Computed values

Compound & Space group & Case & Functional & Remark & Result \\
\hline
ordered MgMnSn$_{0.75}$Ge$_{0.25}$ & I4mm & - & DFT (PBEsol) & - & D(E) averaged from about 0.4 eV below to about 0.4 eV above E$_F$ 0.591 states/eV per atom; spin polarization P close to the Fermi level -20.97 %; G$_{Hill}$ 33.92 GPa; Young's modulus (Voigt–Reuss–Hill average) 88.68 GPa; single-crystal elastic constant C11 148.1 GPa; single-crystal elastic constant C12 41.24 GPa \\
Ir$_2$BiSbP$_2$ & P2$_1$ & - & r2SCAN meta-GGA & - & heat of formation -0.53 eV atom⁻¹ \\
Au$_2$AgSn$_3$In$_2$ intermetallic & C222 & at the lattice parameters of Au$_2$Ni$_3$AgIn$_2$ & SevenNet-l3i5 (machine-learned potential) & without LO-TO splitting & highest phonon wavenumber at q = 0 (without LO–TO splitting) 262 cm^-1 \\
PbSn$_3$Se$_4$ (lead tin selenide) & Cmmm & - & DFT (PBEsol) & - & mean atomic volume 26.8 Å3/atom \\
Pb4Sn2SeTe5 & P3m1 & - & HSE06 hybrid DFT & - & calculated smallest direct gap 0.674 eV \\
NbRh$_3$Ga$_2$ intermetallic & P4/mmm & - & HSE06 hybrid DFT & without LO-TO splitting & highest phonon wavenumber at q = 0 (without LO–TO splitting) 248 cm^-1 \\
BTe & Fmm2 & - & rVV10 & without LO-TO splitting & highest phonon wavenumber at q = 0 (without LO–TO splitting) 925 cm^-1 \\
ordered TiPtGe$_{0.5}$Si$_{0.5}$ & R3m & - & DFT-LDA & - & heat of formation -0.96 eV atom⁻¹ \\